DFT results

formula, space group, system, method, result
Ga2S4Sr, Cccm, holes, r²SCAN+SOC, Seebeck coefficient at 900 K (doping 1e+18 per cm³) 747 μV/K; Seebeck coefficient at 900 K (doping 1e+19 per cm³) 549 μV/K; Seebeck coefficient at 900 K (doping 1e+20 per cm³) 351 μV/K; Seebeck coefficient at 900 K (doping 1e+21 per cm³) 157 μV/K
ThIrSi3, I4mm, -, DFT-r2SCAN, plasma energy 3.8 eV; root mean square Fermi speed 0.52 ×10⁶ m/s; coupling weighted logarithmic mean phonon energy 17 meV; coupling weighted root mean square phonon energy 24 meV; lambda times mean square phonon energy 310 meV²; phonon energy below which half of lambda lies 17 meV
GaIn3Sb4, P-43m, 300 K, r²SCAN+rVV10, cubic forces at classical thermal displacements percent of harmonic 18; four phonon percent of heat carrying phonons scattering 20; tunnelling percent of conductivity 1
Ge6N8Sr, Imm2, holes, r²SCAN+SOC, Seebeck coefficient at 900 K (doping 1e+18 per cm³) 784 μV/K; Seebeck coefficient at 900 K (doping 1e+19 per cm³) 586 μV/K; Seebeck coefficient at 900 K (doping 1e+20 per cm³) 388 μV/K; Seebeck coefficient at 900 K (doping 1e+21 per cm³) 190 μV/K
B6Ba8N12Sr, Pm-3m, holes, HSE06+SOC, Seebeck coefficient at 900 K (doping 1e+18 per cm³) 784 μV/K; Seebeck coefficient at 900 K (doping 1e+19 per cm³) 585 μV/K; Seebeck coefficient at 900 K (doping 1e+20 per cm³) 388 μV/K; Seebeck coefficient at 900 K (doping 1e+21 per cm³) 196 μV/K
O4PuSr, C2/m, -, DFT-r2SCAN, rms displacement along one axis at 298 K (Sr) 0.075 Å; rms displacement along one axis at 298 K (Pu) 0.058 Å; rms displacement along one axis at 298 K (O) 0.084 Å
AlCu2GaTe4, I-42m, -, r²SCAN and r²SCAN+rVV10, electronic permittivity 10.2; ionic permittivity 1.71; refractive index 3.19; birefringence 0.105; reflectance below the gap 0.273; electronic polarisability 38.8 Å³ per formula unit
BeCd4Se5, I-4, -, r²SCAN+rVV10 and r²SCAN, mean longitudinal polar phonon 27 meV